Calculated properties

[PBEsol] rhombohedral Al3GaO6 (aluminum gallium oxide) (R-3): electron band mass = 0.38 m_e
[PBE] ilmenite-type NaNbO3 (R-3) (remark: doubtful): electron band mass = 2.26 m_e
[WC] NaLiS2 (P3m1), +1.5% biaxial strain in the (0001) plane: electron band mass = 0.56 m_e
[PBE] Ga5AlN6 (Cm), +1.5% biaxial strain in the (100) plane: electron band mass = 0.17 m_e
[optB88-vdW] rhombohedral HgZnSn2O6 (mercury zinc tin oxide) (R3), biaxially strained by +2.4% in the (0001) plane (remark: doubtful: the gap is so narrow that the bands may be inverted): electron band mass = 0.09 m_e
[PBEsol+D3] trigonal MgZn3O4 (magnesium zinc oxide) (P3m1), (0001) plane strained biaxially by +1.6%, remaining dimensions unchanged: electron band mass = 0.20 m_e
[LDA] SrCaTiO4 (I4mm), -3% biaxial strain in the (001) plane (remark: doubtful): electron band mass = 0.53 m_e
[r2SCAN] tetragonal LiTaO3 (lithium tantalum oxide) (P4/mbm): electron band mass = 0.46 m_e
[r2SCAN] trigonal Cd5HgS6 (cadmium mercury sulfide) (P3m1), shear strain of +2.25% between the [0001] and [11-20] directions: electron band mass = 0.13 m_e
[PBEsol] tetragonal Ba2HfPbO6 (barium hafnium lead oxide) (P4/mmm): electron band mass = 0.19 m_e
[LAK] orthorhombic Hf3SnO8 (hafnium tin oxide) (C222): electron band mass = 0.65 m_e
[PBE] tetragonal La2ScAlO6 (lanthanum scandium aluminum oxide) (P4/mmm): electron band mass = 0.59 m_e
[PBE] orthorhombic GaAlP2 (gallium aluminum phosphide) (Pmc21), +1.2% uniaxial strain parallel to [001]: electron band mass = 0.28 m_e
[LDA] monoclinic Ge4S2SeTe (Pm) (remark: doubtful): electron band mass = 0.29 m_e
[LDA (VWN)] TiSnS4 (P-3m1), on the lattice of HfSnS4 (remark: doubtful): electron band mass = 0.76 m_e
[GLLB-SC] MgZrO3 (Cm), -1.2% biaxial strain in the (001) plane (remark: doubtful): electron band mass = 1.68 m_e
[optB86b-vdW] anatase TiO2 (I41/amd): electron band mass = 0.58 m_e [experiment: electron mass = 1 m_e (anatase, single crystal)]
[PBE] rhombohedral In2GaAlO6 (indium gallium aluminum oxide) (R3): electron band mass = 0.21 m_e
[LDA] 2H-PbI2: electron band mass = 0.29 m_e
[PBE] rhombohedral SnZnO2 (tin zinc oxide) (R3m): electron band mass = 0.48 m_e
[PBE] Zn3S2Se (Cm): electron band mass = 0.14 m_e
[WC] K2PdC2 (P-3m1), -0.75% biaxial strain in the (10-10) plane (remark: doubtful): electron band mass = 0.35 m_e
[rev-vdW-DF2] trigonal CdGeSb2Se5 (P3m1), biaxially strained by +0.5% in the (0001) plane (remark: doubtful: the gap is so narrow that the bands may be inverted): electron band mass = 0.15 m_e
[PBEsol] orthorhombic Li3PO4 (Pnma), (001) plane strained biaxially by -3%, remaining dimensions unchanged: electron band mass = 0.64 m_e
[r²SCAN+rVV10] Ba2ZrTiO6 (P4/mmm), +3% uniaxial strain along [001], other dimensions held (remark: doubtful): electron band mass = 0.74 m_e
[optB88-vdW] monoclinic TiSiO4 (C2), (010) plane strained biaxially by +2%, remaining dimensions unchanged (remark: doubtful): electron band mass = 2.09 m_e
[PBE] ScBN2 (Cm), -1% biaxial strain in the (001) plane: electron band mass = 0.80 m_e
[r2SCAN] rhombohedral CuPF4 (R-3m): electron band mass = 1.30 m_e
[PBE] thortveitite-type In2Si2O7: electron band mass = 0.36 m_e
[PBEsol] tetragonal RbLaSn2O6 (rubidium lanthanum tin oxide) (P4/mmm), biaxially strained by +0.75% in the (100) plane: electron band mass = 0.19 m_e
[PBEsol] monoclinic GeTi2O6 (C2) (remark: doubtful): electron band mass = 1.84 m_e
[SCAN] monoclinic CuInBr4 (copper indium bromide) (C2/m): electron band mass = 0.43 m_e